First-principles data

Compound  System  Functional  Remark  Result
normal Ge-Ge bond near the interface between nitrided GeO2 and Ge(001)  at a depth of 0.1 Å in amorphous GeO2 from interface 2, with 3 Ge and 1 O nearest neighbors  hybrid DFT (HSE06)  one site in one model; a metastable level; not converged with the cell's size; this method missed its lab check  Et − Ev (-1/-2), Ge 0.49 eV; depth of the (-1/-2) transition level below the Ge conduction band edge 0.17 eV; -1/-2 trap level above the valence band edge of amorphous GeO2 3.84 eV; trap depth below the conduction band of amorphous GeO2, -1/-2 transition 1.35 eV
interstitial H near the interface of HfO2 on Ge(001)  3.9 Å into the Ge from interface 1, the upper (001) face of Ge against HfO2, bonded to 1 Ge at charge +1, bonded to 1 Ge at charge -1  TASK  one site in one model; one charge is only metastable; includes a wider rearrangement of the stack; not converged with the cell's size; its depth differs with its charge; the same calculation in HSE06 missed its lab check  Et − Ev (+1/0), Ge 1.92 eV; Et − Ev (+1/-1), Ge 1.06 eV
vacant Ge site near the boundary between Al2O3 and a Ge(001) substrate  site coordinated to 4 Ge in the Ge layer, 3.3 Å below its upper (001) interface with Al2O3 (interface 1)  hybrid DFT (HSE06)  one site in one model; one charge is only metastable; not converged with the cell's size; this method missed its lab check  Et − Ev (-2/-3), Ge 0.72 eV; depth of the (-2/-3) transition level below the Ge conduction band edge -0.05 eV; -2/-3 trap level above the valence band edge of amorphous Al2O3 3.00 eV; trap depth below the conduction band of amorphous Al2O3, -2/-3 transition 2.44 eV; Et − Ev (-3/-4), Ge 0.99 eV; depth of the (-3/-4) transition level below the Ge conduction band edge -0.32 eV
interface-near V_Ge in pseudomorphically strained Ge on Si(001)  Ge side of interface 1, 3.6 Å in, site bound to 4 Ge  DFT (r2SCAN)  one site in one model; one charge is only metastable; the same calculation in HSE06 missed its lab check  Et − Ev (0/-1), Ge -0.13 eV
vacant Ge site near the boundary between SiO2 and a Ge(001) substrate  Ge side of interface 1, 7.7 Å in, site bound to 4 Ge  DFT (r2SCAN)  one site in one model; one charge is only metastable; not converged with the cell's size; the same calculation in HSE06 missed its lab check  Et − Ev (+1/0), Ge -0.45 eV; Et − Ev (0/-1), Ge -0.18 eV; Et − Ev (-1/-2), Ge -0.02 eV; Et − Ev (-2/-3), Ge 0.52 eV; Et − Ev (-3/-4), Ge 0.78 eV